{"compound": "tetragonal Ru2Al3", "space_group": "I4/mmm", "method": "r2SCAN + Boltzmann transport", "remark": "this method missed its lab check", "ρph along the a axis at 673 K [μΩ cm]": 15.7, "electrical resistivity due to phonon scattering at 673 K, current along c [μΩ cm]": 52.7, "direction-averaged phonon-limited resistivity at 673 K [μΩ cm]": 20.5}
{"compound": "gas-phase dissociation SiH2(SiMe3) → SiH(SiMe3) + H", "method": "CCSD(T)//ωB97X-D3(BJ)", "remark": "not checked against measurements", "bond strength (BDE, 0 K) [eV]": 3.11}
{"compound": "Mn at the Σ9 (114)[1-10] symmetric tilt grain boundary in bcc Mo", "system": "1.19 at/nm² of solute", "method": "DFT (PBEsol)", "remark": "the same calculation in r2SCAN missed its lab check", "lowest segregation energy E_seg,min with respect to the most stable solute site in bulk Mo (negative if bound) [eV]": -1.14}
{"compound": "tetragonal Mo5Si3", "space_group": "I4/mcm", "system": "r2SCAN structure", "method": "DFT (r2SCAN)", "average Fermi velocity [×10⁵ m/s]": 3.82}
{"compound": "NH adsorbed on the clean Rh(111) surface", "system": "intact molecule, surface coverage 1.01 nm^-2", "method": "rev-vdW-DF2", "shortest N-Rh bond length between adsorbate and surface [Å]": 1.97}
{"compound": "polar orthorhombic (Pca21) HfO2 with Al on 3.12% of the cation sites, Sc on 3.12% of the cation sites and compensating vacancies on 1.56% of the O sites", "system": "stress-free, one quasi-random Hf30AlScO63 cell", "method": "DFT (PBEsol)", "remark": "not checked against measurements", "calculated band-gap energy (counting any defect levels) [eV]": 3.8}
{"compound": "amorphous InZnO_x (In/Zn = 1/3)", "system": "O atom (bonded to 1 In and 3 Zn at 1.90 to 2.17 Å), undefected host, quenched structure no. 4", "method": "LAK on r2SCAN geometries", "remark": "such values missed their lab check; a learned potential made the glass", "¹⁷O quadrupole coupling constant (C_Q) [MHz]": -1.36}
{"compound": "amorphous ZrSiO4", "system": "reaction Si-O + H2O → Si-OH + H-O of one molecule with one Si-O bond, at one 1.64 Å bond picked as typical, with the attacked Si bonded to 4 O, and the leaving O to 1 Si and 2 Zr at angles of 113° and 132° to the bond", "method": "r2SCAN+rVV10", "remark": "this method missed its lab check on reaction energies; a learned potential made the glass; other bonds change too; the search is unsure in glasses with a metal", "product-state energy with the free molecule plus empty glass as the zero of energy (negative = more stable) [eV]": 0.10}
{"compound": "W5Si3", "space_group": "I4/mcm", "system": "jump of one host Si atom into a neighboring Si vacancy, 2.47 Å jump with fractional vector 0, 0, -0.5, from the 4a Si site to an equivalent one", "method": "RPBE + a wind-force scattering model", "remark": "the same calculation in r2SCAN missed its lab check; its sign is often wrong in transition metals", "K (= Z*w·ρ, j ∥ jump direction, negative along the electron flow) [μΩ cm]": 24}
{"compound": "amorphous In-Ga-Zn oxide (In:Ga:Zn = 10:1:1)", "system": "In atom (bonded to 6 O; to 4 O without the defect; 3.44 Å from the defect) at an O vacancy (charge +2; the missing O was bonded to 3 In; nearest metals In at 1.7 Å, In at 2.3 Å, In at 2.4 Å, In at 3.1 Å and In at 3.3 Å)", "method": "DFT (r2SCAN)", "remark": "not checked against measurements; a learned potential made the glass; includes a lasting rearrangement of the glass; without the cell's charged background, about 0.2 eV higher per unit of positive charge; with the core hole its sign may differ", "In 1s BE shift (initial state only) vs. mean In BE of the defect-free film [eV]": 0.38, "initial-state indium 1s core-electron binding energy minus that of the same atom without the defect [eV]": -0.25}
{"compound": "Ge(001)-(2×1) with all other surface sites capped by Cl", "system": "reaction H* + H* → H2(g) (recombinative desorption) at the two atoms of one dimer (Ge-H and Sn-H), lateral cell area of 2.56 nm²", "method": "r2SCAN+rVV10", "remark": "the surface rearranged as it relaxed", "d(H–H) at the TS (bond formed) [Å]": 1.18, "d(Ge–H) at the TS (bond cleaved) [Å]": 1.66, "d(Sn–H) at the TS (bond cleaved) [Å]": 2.43, "lower bound on the imaginary vibrational wavenumber of the transition state [cm⁻¹]": 1247}
{"compound": "Al–Co pair (neutral atoms, isolated)", "system": "sign convention: + for a positive Co end, state: lowest found", "method": "scalar-relativistic r2SCAN", "dipole moment μ at an interatomic distance of 1.6 Å [D]": 0.02, "dipole moment μ at an interatomic distance of 1.8 Å [D]": 0.40, "dipole moment μ at an interatomic distance of 2 Å [D]": 1.03}